{"formula": "tetragonal La5NiZn4", "sg": "P4/mmm", "xc": "r2SCAN", "lightness (L*)": 82, "color coordinate a*": -6, "b*": 1, "C* (CIELAB color)": 6}
{"formula": "orthorhombic Sr2BiInTe5", "sg": "Cmc2_1", "xc": "r2SCAN+rVV10 shifted to the HSE06 gap", "a-axis refractive index at 589 nm": 4.67, "index of refraction for b-polarized light (589 nm)": 3.65, "nc(589 nm)": 4.19}